formula, case, functional, remark, result
β-Si3N4(0001) with NH2 and NH coverages of 6.0 and 6.0 nm⁻², "band of the N-H stretch of weakly hydrogen-bonded NH bonded to two Si (one mode per cell) at the reacting site before the step N-MoF5* + NH3 → N-MoF4(NH2)* + HF (earlier: MoF6 binds at N-H and loses F as HF; one surface proton had also moved), 1.5 nm² cell", PBEsol, "not checked against measurements; rough, from few k-points", "integrated IR absorption intensity per cell, summed over both in-plane polarisations 490 km/mol"
clean (2 × 1) Si(001) surface, "band of the antisymmetric deformation of SiH3 bonded to Ge (2 modes per cell) at the reacting site after the step SiH4(g) → SiH3* + H* (at neighbouring atoms of two dimers in one row (bare Si and bare Ge)), 2.4 nm² cell", PBEsol, not checked against measurements; the product may have lower forms, per-cell infrared absorption intensity for light polarized normal to the surface 0.6 km/mol
Q³ α-cristobalite SiO2(101) surface (4.9 SiOH nm⁻²), "band of the torsion of OH bonded to Si (mixed with the bend of OH bonded to Hf; one mode per cell) at the reacting site after the step Hf-O-H* + SiH3(NiPr2) → Hf-O-SiH3* + HNiPr2 (earlier: HfCl4 binds at O-H and loses Cl as HCl, then H2O replaces the grafted group's Cl with OH, releasing HCl (three times)), 1.6 nm² cell", PBEsol, "not checked against measurements; the product may have lower forms; rough, from few k-points", "integrated IR absorption intensity per cell, summed over both in-plane polarisations 34 km/mol"